Within revPBE, GaAlWO6 [P-421m] (remark: doubtful: it includes the strain energy of another functional's geometry) is found to have a heat of formation of -2.1 eV/atom.
6H-SiC [P63mc] (+2% biaxial strain in the (0001) plane, other dimensions held) was studied in PBEsol, where its ⟨dNN⟩ equals 1.900 angstrom, its minimum distance from Si to its nearest neighbors equals 1.898 angstrom and its distance from silicon to the furthest atom in its first coordination sphere equals 1.918 angstrom.
Zr₃VC₂N₂ [R3m] was studied in PBEsol, where its DOS within ~0.2 eV of EF equals 0.337 states/eV per atom.
W₃PtS₂Se₆ [P3m1] (under +2.25% shear between [11̄00] and [0001]) was studied in PBE+D3(BJ), where its DOS within ~0.4 eV of EF equals 0.232 states/eV per atom, its strain-induced change in total energy equals 0.620 meV/atom and its σ_shear equals 0.451 GPa.
Ti₃Pt₃GeSi₂ [P6̄] (lattice parameters set to Ti₃Co₃GeSi₂ values) was studied in PW91, where its DOS within ~0.2 eV of EF equals 0.554 states/eV per atom.
Within SevenNet-0 (machine-learned potential), ScGa₂Y₃N₆ [C2/m] is found to have a lowest zone-center optical phonon frequency (negative if imaginary) of 67.35 1/cm.
A free-standing 2D crystal of PbHgSe₂ (strained +0.75% along both in-plane axes) was studied in PBEsol, where its directionally averaged hole effective mass (harmonic mean) equals 0.076 m0, its strain-induced change in total energy equals 0.819 meV/atom and its avg. in-plane σ2D (tension > 0) equals 0.466 N/m.
Within PET-OMat-S (machine-learned potential), ZrWC₂ [P4/mmm] is found to have a stiffness matrix element C44 of 151.6 GPa, a Poisson's ratio (Voigt–Reuss–Hill average) of 0.242, a speed of sound (longitudinal, polycrystalline) of 6.822 km s⁻¹, an aggregate shear-wave velocity VS of 3.978 km s⁻¹ and a θD from the mean sound velocity of 580.9 K.
Within PBEsol, HfGeO₄ [P4̄m2] (remark: doubtful: it includes the strain energy of another functional's geometry) is found to have a heat of formation of -2.6 eV/atom.
MnFe3 [C2/m] (-0.75% uniaxial strain along [100]) was studied in LDA, where its theoretical band gap Eg equals 0.0 eV.
Ge₅SSe₂Te₂ [Cm] (-4.5% (001) biaxial strain, out-of-plane dimension fixed) was studied in LDA, where its theoretical band gap Eg equals 0.0 eV.
MoCu [R-3m] was studied in MACE-MPA-0 (machine-learned potential), where its volume per atom equals 14 Å^3/atom.
Within PBE+U, LiVPO₅ [Aem2] is found to have a largest atomic spin magnetic moment of 1.060 μB.
ordered In₀.₂Ga₀.₈N [I4̄] was studied in PBE, where its directionally averaged hole effective mass (harmonic mean) equals 0.299 m0.
Within HSEsol, cubic perovskite SrTiO₃ is found to have a theoretical band gap Eg of 3.2 eV. As measured, it has a band gap of 3.2 eV (cubic perovskite).
Within PBEsol, Ba₂MnFeO₆ [P4/mmm] is found to have a heat of formation of -2.1 eV/atom.